Simulation summary

Within PBEsol, Ti diffusion along the (11-21)[1-100] symmetric tilt grain boundary in hcp Ru (remark: the same calculation in r2SCAN missed its lab check) is found to have a migration barrier of the pair of substitutional Ti and a vacancy on Ru sites (along [1-100]) of 1.55 eV and a migration barrier of the pair of substitutional Ti and a vacancy on Ru sites (along [11-2-6]) of 1.57 eV.